When p-type transport in GaCaN in P4/nmm, #129 is calculated with HSE06 + SOC, the S (900 K, doping 1e+18 cm⁻³) is -12 μV/K, the S (900 K, doping 1e+19 cm⁻³) is -12 μV/K, the S (900 K, doping 1e+20 cm⁻³) is -12 μV/K and the S (900 K, doping 1e+21 cm⁻³) is -14 μV/K.
When electrons in the conduction band of lutetium pyrosilicate (Lu2Si2O7) in P2_1/c, #14 is calculated with HSE06 + SOC, the S (900 K, doping 1e+18 cm⁻³) is -537 μV/K, the S (900 K, doping 1e+19 cm⁻³) is -340 μV/K and the S (900 K, doping 1e+20 cm⁻³) is -158 μV/K.
We ran HSE06 + SOC on electrons in the conduction band of sodium hexafluoroarsenate (NaAsF6) in Fm-3m, #225 and found that its S (900 K, doping 1e+18 cm⁻³) is -608 μV/K, its S (900 K, doping 1e+19 cm⁻³) is -411 μV/K, its S (900 K, doping 1e+20 cm⁻³) is -220 μV/K and its S (900 K, doping 1e+21 cm⁻³) is -72 μV/K.
We ran r²SCAN + SOC on holes in ZnBeSe2 in P-4m2 and found that its S (900 K, doping 1e+18 cm⁻³) is 658 μV/K, its S (900 K, doping 1e+19 cm⁻³) is 461 μV/K, its S (900 K, doping 1e+20 cm⁻³) is 275 μV/K and its S (900 K, doping 1e+21 cm⁻³) is 129 μV/K.